{"formula": "P42/nmc tetragonal ZrO2, Nd on 6.25% of cation sites, compensating O vacancies on 1.56% of O sites", "case": "zero stress, one Zr30Nd2O63 special quasirandom structure (SQS)", "xc": "r2SCAN+rVV10", "density [g/cm³]": 6.151}
{"formula": "ZrO2 in the polar orthorhombic Pca2_1 structure with La replacing 12.5% and Si replacing 6.25% of the cations, charge-balanced by vacancies on 3.12% of the O sites", "case": "zero stress, one Zr26La4Si2O62 special quasirandom structure (SQS)", "xc": "r2SCAN+rVV10", "remark": "the polar phase is strongly distorted", "density [g/cm³]": 5.823, "effective polar phonon frequency [cm-1]": 270}
{"formula": "tetragonal (P42/nmc) Hf0.5Zr0.5O2 with Sb on 18.8% of the cation sites and compensating vacancies on 4.69% of the O sites", "case": "stress-free, one quasi-random Hf13Zr13Sb6O61 cell", "xc": "r2SCAN+rVV10", "remark": "the tetragonal cell is distorted, and is tetragonal only on average", "density [g/cm³]": 7.892}
{"formula": "Mo4F20 in solid form", "case": "molecular crystal in the C2/m structure, primitive cell of 1 formula unit", "xc": "rev-vdW-DF2", "density [g/cm³]": 3.592, "lattice constant along the unique axis [Å]": 14.310}
{"formula": "(Ca, V)-codoped w-AlN with Ca on 4.17% and V on 2.08% of cation sites", "case": "zero stress, one Al45Ca2VN48 special quasirandom structure (SQS)", "xc": "r2SCAN+rVV10", "density [g/cm³]": 3.282, "effective polar phonon frequency (perpendicular to c) [cm-1]": 648, "effective polar phonon frequency (along c) [cm-1]": 590}
{"formula": "wurtzite ZnO containing 8.33 at.% calcium relative to total cations", "case": "film orientation (0001), +1% biaxial strain, Zn44Ca4O48 simulation cell, one quasi-random structure", "xc": "r2SCAN+rVV10", "density [g/cm³]": 5.416, "effective polar phonon frequency (perpendicular to c) [cm-1]": 396, "effective polar phonon frequency (along c) [cm-1]": 353}
{"formula": "dual cation-doped m-Hf0.5Zr0.5O2 (P21/c) with Y on 6.25% and Ga on 6.25% of cation sites and charge-compensating vacancies on 3.12% of O sites", "case": "zero stress, one Hf14Zr14Y2Ga2O62 special quasirandom structure (SQS)", "xc": "r2SCAN+rVV10", "density [g/cm³]": 7.591, "effective polar phonon frequency [cm-1]": 328}
{"formula": "Ti42C17N41 (amorphous)", "case": "spin-unpolarized", "xc": "PBEsol on rescaled r2SCAN cells", "remark": "not checked against measurements; a learned potential made the glass", "density [g/cm³]": 4.35}
{"formula": "solid Mo(C9H14Si)(CO)3 (C9H14Si has SMILES C[Si](C)(C)c1ccccc1)", "case": "molecular crystal, space group P-1, 2 formula units per primitive cell", "xc": "rev-vdW-DF2", "density [g/cm³]": 1.627}
{"formula": "(Be, Ti)-codoped w-AlN with Be on 25% and Ti on 25% of cation sites", "case": "zero stress, one Al24Be12Ti12N48 special quasirandom structure (SQS)", "xc": "r2SCAN+rVV10", "density [g/cm³]": 3.436, "effective polar phonon frequency (perpendicular to c) [cm-1]": 604, "effective polar phonon frequency (along c) [cm-1]": 314}
{"formula": "vacancy-compensated Gd-doped HfO2 (monoclinic, P21/c) with 6.25% Gd on cation sites and 1.56% vacancies on O sites", "case": "epitaxially strained to the (001) plane of the polar phase at +1% biaxial strain, in its own lowest-energy orientation, single Hf30Gd2O63 SQS", "xc": "r2SCAN+rVV10", "density [g/cm³]": 9.915, "effective polar phonon frequency [cm-1]": 333}
{"formula": "tetragonal (P42/nmc) ZrO2 with Mg on 6.25% of the cation sites and compensating vacancies on 3.12% of the O sites", "case": "clamped to the polar phase's (001) plane at 0% biaxial strain, in its own lowest orientation, one quasi-random Zr30Mg2O62 cell", "xc": "r2SCAN+rVV10", "remark": "the tetragonal cell is distorted, and is tetragonal only on average", "density [g/cm³]": 5.823, "effective polar phonon frequency [cm-1]": 235}